Relaxed structures from a DFT study of the aqueous cleavage of the Si-Br bond of Si(SiH3)3-Br (a cluster model of silicon after a halogen's etch) by HF2⁻; 4 further explicit waters

They can include metastable forms and fragments. Learned potentials proposed many of the starting structures.

The reactants' complex (1 Br, 2 F, 18 H, 4 O and 4 Si atoms, charge -1, singlet), relaxed in B3LYP-D4 in a continuum of water:
29
pbc="F F F"
Si 2.078 -1.992 0.588
Si 2.108 -0.202 -0.924
Si 0.569 -0.302 -2.689
Si 2.49 1.925 -0.018
Br 4.075 -0.61 -2.187
F 0.12 0.254 0.538
F -0.006 0.451 2.884
O -2.048 -1.559 3.033
O -1.962 -1.518 0.235
O -1.604 2.152 -0.267
O -3.711 0.448 -0.721
H 3.171 -2.953 0.284
H 0.786 -2.719 0.513
H 2.27 -1.493 1.974
H 0.647 -1.649 -3.316
H -0.83 -0.046 -2.274
H 0.958 0.708 -3.709
H 2.535 1.856 1.465
H 1.409 2.859 -0.425
H 3.784 2.479 -0.497
H 0.074 0.376 1.879
H -2.106 -1.611 2.051
H -1.364 -0.879 3.174
H -2.664 -0.913 -0.097
H -1.168 -0.944 0.273
H -1.253 2.568 -1.069
H -0.921 1.492 -0.004
H -4.421 0.687 -0.107
H -3.012 1.136 -0.586

The products' complex (1 Br, 2 F, 18 H, 4 O and 4 Si atoms, charge -1, singlet), relaxed in B3LYP-D4 in a continuum of water:
29
pbc="F F F"
Si 1.713 2.505 0.04
Si 0.346 1.77 1.804
Si -1.53 3.126 2.212
Si -0.082 -0.538 1.866
Br -1.468 1.308 -0.74
F 1.309 2.015 3.161
F 0.996 -3.815 -0.987
O -2.77 -1.771 -0.735
O 0.536 -0.487 -2.766
O -0.757 -2.799 -2.243
O 2.618 -1.579 -1.262
H 1.103 3.634 -0.708
H 2.999 2.998 0.615
H 2.045 1.415 -0.91
H -1.693 4.183 1.181
H -1.344 3.815 3.524
H -2.784 2.337 2.303
H 0.626 -1.118 3.046
H -1.528 -0.83 2.035
H 0.418 -1.24 0.661
H 0.033 0.117 -2.179
H -2.791 -2.091 0.181
H -2.452 -0.843 -0.664
H -0.333 -1.944 -2.535
H 1.326 -0.753 -2.238
H 0.192 -3.389 -1.522
H -1.509 -2.51 -1.66
H 2.652 -1.108 -0.415
H 2.131 -2.407 -1.066

An intermediate (1 Br, 2 F, 18 H, 4 O and 4 Si atoms, charge -1, singlet), relaxed in B3LYP-D4 in a continuum of water:
29
pbc="F F F"
Si -1.87 2.646 0.394
Si -1.174 0.418 0.239
Si -1.316 -0.919 2.155
Si -1.365 -0.642 -1.839
Br -3.971 -0.022 0.252
F 0.579 0.696 0.248
F 3.269 -0.588 -2.362
O 1.717 1.831 2.585
O 2.121 1.511 -1.884
O 2.195 -1.646 0.041
O 0.417 -3.766 -0.045
H -0.686 3.554 0.421
H -2.701 3.034 -0.775
H -2.642 2.886 1.639
H 0.045 -1.141 2.727
H -1.896 -2.25 1.852
H -2.134 -0.259 3.204
H -2.281 0.092 -2.748
H -0.036 -0.723 -2.51
H -1.858 -2.035 -1.671
H 2.795 0.286 -2.201
H 1.465 1.187 3.264
H 1.37 1.453 1.758
H 1.531 1.775 -2.609
H 1.53 1.323 -1.124
H 2.617 -1.445 -0.817
H 1.69 -0.837 0.241
H -0.428 -3.433 -0.382
H 1.019 -2.984 -0.052
